Computed values

Ba5In4Sb6 [Pmmn] by r²SCAN+rVV10 → electron DOS effective mass 0.91 m0, effective density of states in the conduction band at 300 K 2.2e+19 per cm³, spacing of the two lowest CBs 0.00 eV, effective mass (holes) 0.51 m0, density-of-states mass md* for holes 0.49 m0, valence-band effective DOS at 300 K 8.5e+18 per cm³